| formula | symmetry | theory | second-order elastic constant C33 [GPa] | second-order elastic constant C44 [GPa] | second-order elastic constant C66 [GPa] |
|---|---|---|---|---|---|
| CoSb₃ | Im-3, #204 | r2SCAN+D3 | 210 | 58.8 | 58.8 |